Simulation summary

Formula  System  Theory  Remark  Result
amorphous HfO2  C on Hf's site, mean over sites  HSE06  this method missed its lab check; a learned potential made the glass; only 3 of 6 sites gave a value  vertical (Franck–Condon) -1 → -2 transition level above the VBM 5.22 eV; EC − Et, vertical transition -1 → -2 0.38 eV
amorphous Hf2Si2O5N2  O on N's site, mean over sites  HSE06  this method missed its lab check in oxides; a learned potential made the glass  vertical (Franck–Condon) -1 → 0 transition level above the VBM 1.58 eV; EC − Et, vertical transition -1 → 0 2.80 eV
amorphous Ti₃₃.₃₃O₆₆.₆₇  In incorporated on the Ti site, average over sites  HSE06  this method missed its lab check; a learned potential made the glass  vertical (Franck–Condon) 0 → -1 transition level above the VBM 2.84 eV; EC − Et, vertical transition 0 → -1 1.40 eV
amorphous La₄₀O₆₀  Ba incorporated on the La site, average over sites  HSE06  this method missed its lab check; a learned potential made the glass  vertical (Franck–Condon) 0 → -1 transition level above the VBM 2.38 eV; EC − Et, vertical transition 0 → -1 2.40 eV
amorphous Al₅₀N₅₀  As incorporated on the Al site, average over sites  HSE06  this method missed its lab check in oxides; a learned potential made the glass; only 3 of 6 sites gave a value  vertical (Franck–Condon) 0 → +1 transition level above the VBM 0.61 eV; EC − Et, vertical transition 0 → +1 2.99 eV
amorphous Si₃₃.₃₃O₆₆.₆₇  Cu in an interstitial position, average over sites  HSE06  this method missed its lab check; a learned potential made the glass; HSE06 spreads holes too much in silica  vertical (Franck–Condon) +2 → +1 transition level above the VBM 2.19 eV; EC − Et, vertical transition +2 → +1 5.30 eV; vertical (Franck–Condon) +1 → 0 transition level above the VBM 6.97 eV; EC − Et, vertical transition +1 → 0 0.53 eV; vertical (Franck–Condon) 0 → +1 transition level above the VBM 3.33 eV; EC − Et, vertical transition 0 → +1 4.17 eV
amorphous Ta₂₈.₅₇O₇₁.₄₃  Pt incorporated on the Ta site, average over sites  HSE06  this method missed its lab check; a learned potential made the glass  vertical (Franck–Condon) 0 → -1 transition level above the VBM 2.93 eV; EC − Et, vertical transition 0 → -1 1.95 eV; vertical (Franck–Condon) -1 → 0 transition level above the VBM 0.53 eV; EC − Et, vertical transition -1 → 0 4.35 eV; vertical (Franck–Condon) -2 → -1 transition level above the VBM 1.04 eV; EC − Et, vertical transition -2 → -1 3.84 eV
amorphous Hf₁₆.₆₇Si₁₆.₆₇O₆₆.₆₇  Nb incorporated on the Si site, average over sites  HSE06  this method missed its lab check; a learned potential made the glass  vertical (Franck–Condon) +1 → 0 transition level above the VBM 5.27 eV; EC − Et, vertical transition +1 → 0 0.67 eV; vertical (Franck–Condon) 0 → +1 transition level above the VBM 2.40 eV; EC − Et, vertical transition 0 → +1 3.54 eV; vertical (Franck–Condon) -1 → 0 transition level above the VBM 2.76 eV; EC − Et, vertical transition -1 → 0 3.18 eV
amorphous La₂₀Al₂₀O₆₀  As incorporated on the O site, average over sites  HSE06  this method missed its lab check; a learned potential made the glass  vertical (Franck–Condon) +1 → 0 transition level above the VBM 5.34 eV; EC − Et, vertical transition +1 → 0 -0.04 eV; vertical (Franck–Condon) 0 → +1 transition level above the VBM 1.09 eV; EC − Et, vertical transition 0 → +1 4.17 eV; vertical (Franck–Condon) 0 → -1 transition level above the VBM 3.96 eV; EC − Et, vertical transition 0 → -1 1.31 eV
amorphous Na₂₂.₂₂Si₂₂.₂₂O₅₅.₅₆  Fe incorporated on the Si site, average over sites  HSE06  this method missed its lab check; a learned potential made the glass; HSE06 spreads holes too much in silica; only 3 of 6 sites gave a value; often inside a band  vertical (Franck–Condon) 0 → +1 transition level above the VBM -0.68 eV; EC − Et, vertical transition 0 → +1 5.82 eV
amorphous Zr₃₃.₃₃O₆₆.₆₇  Pd incorporated on the Zr site, average over sites  HSE06  this method missed its lab check; a learned potential made the glass; only 3 of 6 sites gave a value; often inside a band  vertical (Franck–Condon) -3 → -4 transition level above the VBM 5.40 eV; EC − Et, vertical transition -3 → -4 -0.15 eV
amorphous Zr₁₆.₆₇Si₁₆.₆₇O₆₆.₆₇  Nb incorporated on the Zr site, average over sites  HSE06  this method missed its lab check; a learned potential made the glass  vertical (Franck–Condon) +1 → 0 transition level above the VBM 4.95 eV; EC − Et, vertical transition +1 → 0 0.62 eV; vertical (Franck–Condon) 0 → +1 transition level above the VBM 2.36 eV; EC − Et, vertical transition 0 → +1 3.21 eV; vertical (Franck–Condon) -1 → 0 transition level above the VBM 3.29 eV; EC − Et, vertical transition -1 → 0 2.28 eV
amorphous HfAl2O5  In on Al's site, mean over sites  HSE06  this method missed its lab check; a learned potential made the glass  vertical (Franck–Condon) -1 → 0 transition level above the VBM 2.70 eV; EC − Et, vertical transition -1 → 0 3.03 eV; vertical (Franck–Condon) -1 → -2 transition level above the VBM 5.55 eV; EC − Et, vertical transition -1 → -2 0.18 eV; vertical (Franck–Condon) -2 → -1 transition level above the VBM 2.29 eV; EC − Et, vertical transition -2 → -1 3.44 eV
amorphous Y₄₀O₆₀  Sc incorporated on the Y site, average over sites  HSE06  this method missed its lab check; a learned potential made the glass; only 3 of 6 sites gave a value  vertical (Franck–Condon) +1 → 0 transition level above the VBM 2.46 eV; EC − Et, vertical transition +1 → 0 2.78 eV
amorphous Sr₂₀Ti₂₀O₆₀  Ga incorporated on the Ti site, average over sites  HSE06  this method missed its lab check; a learned potential made the glass; only 1 of 6 sites gave a value  vertical (Franck–Condon) -1 → 0 transition level above the VBM 0.11 eV; EC − Et, vertical transition -1 → 0 4.53 eV
amorphous Al₂₅Si₁₂.₅O₆₂.₅  C in an interstitial position, average over sites  HSE06  this method missed its lab check; a learned potential made the glass; HSE06 spreads holes too much in silica  vertical (Franck–Condon) 0 → +1 transition level above the VBM 0.58 eV; EC − Et, vertical transition 0 → +1 5.16 eV; vertical (Franck–Condon) -1 → 0 transition level above the VBM 2.04 eV; EC − Et, vertical transition -1 → 0 3.70 eV; vertical (Franck–Condon) -2 → -1 transition level above the VBM 2.52 eV; EC − Et, vertical transition -2 → -1 3.21 eV